Calculated properties

RPBE on rescaled r2SCAN geometries gives the substitutional Cl-P pair (both on Cu sites) in copper in Fm-3m (supercell, N_sites = 108) (remark: not checked against measurements; the two sharing one site, which wasn't tried, may be lower; only an order of magnitude, with no vibrational entropy) a common logarithm of the equilibrium pair formation constant at 100 °C (pairs over the product of unbound solutes, each normalised per host atom, at infinite dilution) of 3.6 and a common logarithm of the equilibrium pair formation constant at 400 °C (pairs over the product of unbound solutes, each normalised per host atom, at infinite dilution) of 2.5.
RPBE on rescaled r2SCAN geometries predicts that a pair of substitutional titanium (replacing aluminum) and interstitial nitrogen atoms in aluminium in Fm-3m (supercell, N_sites = 108) (remark: not checked against measurements; takes r2SCAN's k-mesh correction, which is too large for this functional; the interaction reaches far, so further shells and periodic images may matter; only an order of magnitude, with no vibrational entropy) has a common logarithm of the equilibrium pair formation constant at 100 °C (pairs over the product of unbound solutes, each normalised per host atom, at infinite dilution) of 2.9 and a common logarithm of the equilibrium pair formation constant at 400 °C (pairs over the product of unbound solutes, each normalised per host atom, at infinite dilution) of 2.1.